DFT results

Q: What does DFT-r2SCAN give for an O atom (bonded to 2 In, 1 Ga and 1 Zn at 1.84 to 2.65 Å) in low-density amorphous structure of InGaZnO4 at 5.53 grams per cubic centimetre (defect-free, melt-quenched sample 6) (remark: such values missed their lab check; a learned potential made the glass)?
A: The ¹⁷O quadrupole coupling constant (C_Q) is 2.07 MHz and the asymmetry ηQ of the quadrupole coupling tensor is 0.59.

Task: estimate the scalar-relativistic MP2 result for an isolated neutral Sb–Ir atom pair (lowest state found, referenced to the free atoms) (remark: not checked against measurements; lacks spin-orbit coupling, which matters here).
Answer: energy relative to the separated atoms at R = 1.8 Å 3.075 eV, energy relative to the separated atoms at R = 2 Å -2.556 eV and energy relative to the separated atoms at R = 2.2 Å -4.307 eV

Task: estimate the DFT-r2SCAN result for hydrogen interstitial defect in amorphous In-Ga-Zn oxide of metal composition In:Ga:Zn = 10:1:1 (charge -1, hydroxyl O bonded to Zn at 1.97 Å and In at 2.28 and 2.45 Å, next O at 1.85 Å from H) (remark: a learned potential made the glass; this method's wavenumbers just missed their lab check).
Answer: harmonic wavenumber of the O–H stretching mode 3210 cm⁻¹, O–H distance 0.992 angstrom and q_Bader(H) 0.60 e

Q: What does rev-vdW-DF2 give for the band of the bend of OH bonded to Hf (3 modes per cell) at the reacting site before the step O-H* + HfI4 → O-HfI3* + HI on OH-covered monoclinic HfO2(-111) (2.3 terminal OH nm⁻², 2.3 bridging OH nm⁻²) (slab model with a cell area of 1.3 nm²) (remark: such values missed their lab check in r2SCAN+rVV10)?
A: The intensity-weighted average harmonic wavenumber is 681 cm⁻¹.

Q: What does r²SCAN on r²SCAN+rVV10 geometries give for a C atom (in C4H10Al; bonded to 2 H, C and Al; one of 2 alike) of reacted AlEt3 (split into C4H10Al (on O) and C2H5 (on Si)) on amorphous SiO2 bearing 4.1 silicon-bound CH3 groups per square nanometer (surface coverage 0.69 nm⁻²) (remark: one small patch, and a learned potential made the glass; other products may be lower)?
A: The initial-state Bader charge of C (no core hole) is -0.48 e, the final-state Bader charge of C, including the core-hole charge is -1.32 e and the Bader electrons gained by the adsorbate upon core-hole creation (overestimates the charge transfer) is 0.09.

Task: estimate the DFT-HSE06 result for Cr on Mg's site in MgAl2O4 spinel [Fd-3m] (remark: this method missed its lab check on levels).
Answer: ZPL for capture of a valence-band hole (initial charge state 0) 3.71 eV, relaxation energy for hole capture in charge state 0 1.32 eV, average phonon energy for hole capture in charge state 0 85 meV, lower bound on the Huang–Rhys factor S for hole capture in charge state 0 15.5, ΔEb (classical, nonradiative hole capture, q = 0) 1.09 eV and free-to-bound emission peak (radiative hole capture, initial q = 0) 2.39 eV

Task: estimate the HSE06-D3(BJ) on r²SCAN+rVV10 geometries result for an antiparallel bilayer of SnSe2 in AbC CbA stacking (under a vertical pressure of 4 GPa, sites lettered from the bottom, anions in capitals) (remark: not checked against measurements; sensitive to the layer spacing, which this method didn't relax).
Answer: energy (enthalpy) measured from the AbC AcB registry 404.86 meV per unit cell

Q: What does transition-state theory on optB88-vdW//r²SCAN+rVV10 (no better than guessing on published processes) give for the initial uptake of dicarbonyl(methylcyclopentadienyl)(nitrosyl)molybdenum after the inhibitor bis(dimethylamino)dimethylsilane (100 Pa; a full layer wherever it stays) on W(110) (bare) against a-Si3N4 terminated by NH2 at 4.3 per nm² and NH at 4.3 per nm² (partial pressure of the precursor: 10 Pa) (remark: r2SCAN+rVV10 missed its lab check on sticking probabilities; first steps on ideal surfaces, not a film's selectivity; one patch of a glass that a learned potential made; the slab has a lower form; this approach missed its lab check on selectivity; uptake on W(110) is rough)?
A: The base-10 logarithm of the uptake rate on W(110) relative to Si3N4 at 150 °C is 8.0, the base-10 logarithm of the uptake rate on W(110) relative to Si3N4 at 250 °C is 5.8 and the base-10 logarithm of the uptake rate on W(110) relative to Si3N4 at 350 °C is 4.3.